Simulation summary

Calculations on the neutral Nb vacancy in SnNbTi2 [#123] (32-atom supercell, elemental reference states) with PET-OMAD-S (machine-learned potential) yield an E_form of 1.47 eV.

With PET-OMat-S (machine-learned potential), we obtain for the neutral Zn vacancy in Zn2Ca2SrSi2 [#166] (28-atom supercell, elemental reference states) an E_form of 1.24 eV.

With DFT-HSE06, we obtain for the neutral Ga vacancy in ordered Ga0.125Al0.875N [#38] (64-atom supercell, elemental reference states) (remark: doubtful: it includes the strain energy of another functional's geometry) an E_form of 7.63 eV.

Calculations on the neutral Ga vacancy in GaCo6MgC2 [#225] (40-atom supercell, elemental reference states) with PET-OMat-S (machine-learned potential) yield an E_form of 2.47 eV.

Calculations on a neutral H interstitial in ordered Mg0.5Zn0.5Ga3 [#123] (32-atom supercell, elemental reference states) with DFT-HSE06 (remark: doubtful: it includes the strain energy of another functional's geometry) yield an E_form of 0.79 eV.

Calculations on a neutral Ru vacancy (8-fold site) in TiTaRu2 [Cmmm] (24-atom cell, from the pure elements) with AM05 (remark: doubtful: it includes the strain energy of another functional's geometry) yield an E_form of 1.99 eV.

With MACE-MPA-0 (machine-learned potential), we obtain for a neutral Pt antisite on the Te site (site 3 of 4) in Pt4SSe3Te4 [#6] (24-atom supercell, elemental reference states) (remark: doubtful: it includes the strain energy of another functional's geometry) an E_form of 1.58 eV.

Calculations on the neutral S vacancy (site 3 of 3) in Sn3WS5Se3 [#8] (24-atom supercell, elemental reference states) with DFT-HSE06 (remark: doubtful: it includes the strain energy of another functional's geometry) yield an E_form of -0.87 eV.

With DFT-HSE06, we obtain for a neutral Li interstitial in CdSe [R3m] (24-atom cell, Se-rich) (remark: doubtful: it includes the strain energy of another functional's geometry) an E_form of 0.20 eV.

Calculations on the neutral Al vacancy in AlTi2 [#189] (supercell size: 36 atoms, chemical potential limit: Al-rich) with DFT-r2SCAN yield an E_form of 3.57 eV.

Calculations on a neutral Au vacancy (next to 2 Au, 4 Mg and 6 Pd) in Mg2Pd5Au5 [C2/m] (36-atom cell, from the pure elements) with MACE-MPA-0 (machine-learned potential) yield an E_form of 1.36 eV.

With SevenNet-l3i5 (machine-learned potential), we obtain for the neutral Cu vacancy in CuNiCo4 [#146] (24-atom supercell, elemental reference states) an E_form of 1.00 eV.

Calculations on the neutral B vacancy in MoTiB4 [#191] (24-atom supercell, elemental reference states) with rVV10 (remark: doubtful: it includes the strain energy of another functional's geometry) yield an E_form of 0.53 eV.

With DFT-r2SCAN, we obtain for a neutral Zn antisite on the Ga site in Ga4ZnIr [#140] (24-atom supercell, elemental reference states) an E_form of 0.29 eV.

Calculations on the neutral Ba vacancy (next to 3 Br, 1 Pd and 2 Pt) in PdPtBa4Br2 [#10] (32-atom supercell, elemental reference states) with N12 (remark: doubtful: it includes the strain energy of another functional's geometry) yield an E_form of 1.96 eV.

With DFT-r2SCAN, we obtain for a neutral Pd antisite on the Mg site in ordered Mg0.25Zn0.75Pd [#123] (32-atom supercell, elemental reference states) an E_form of 0.99 eV.